| compound | system | method | remark | result |
|---|---|---|---|---|
| clean (001)-oriented C54 TiSi2 surface | surface Ti atom (bonded to 8 Si, and to Cl of the adsorbate; 0.1 Å above the adsorbate-free surface's top heavy atom; one of 2 alike) beside intact adsorbed MoCl5, θ = 0.64 nm⁻² | RPBE ΔSCF on r²SCAN+rVV10 geometries | its lab check passed, but had no case like this; the thin slab distorts; the surface is metastable, as it has a lower form; at best metastable, as a reacted form is lower | Ti 2p3/2 relative binding energy (substrate line set to zero) 0.57 eV |
| bare TiN(100) surface | surface Ti atom (bonded to 5 N, and to S of the adsorbate; level with the adsorbate-free surface's top heavy atom; one of 2 alike) beside reacted SF4 (split into FS (on Ti) and 3 × F (on Ti)), θ = 0.86 nm⁻² | r²SCAN ΔSCF on r²SCAN+rVV10 geometries | its lab check passed, but had no case like this; other products may be lower | Ti 2p3/2 relative binding energy (substrate line set to zero) 0.26 eV; Ti 2p3/2 XPS shift due to initial-state effects, measured from the substrate's own peak 0.32 eV; Ti 2p3/2 core-level shift from the substrate line (final-state part only) -0.06 eV |
| hydroxylated anatase TiO2(001), with 4.7 terminal OH per nm² | Ti atom (in C3H8O2Ti; bonded to 2 O, and to 2 O of the surface) of the adsorbed product of the step (O)2Ti(OiPr)2* + H2O → (O)2Ti(OH)(OiPr)* + iPrOH (earlier: Ti(OiPr)4 binds at O-H and loses OiPr as iPrOH, then the grafted group loses OiPr as iPrOH to another O-H), coverage 0.78 per nm² | HSE06 ΔSCF on r²SCAN+rVV10 geometries | not checked against measurements; the real surface's full reconstruction is left out; the product may have lower forms; less sure for a transition metal in a compound | core-level Ti 2p3/2 binding-energy shift (relative to Ti bonded to 4 O in gaseous Ti(OiPr)4) 0.48 eV |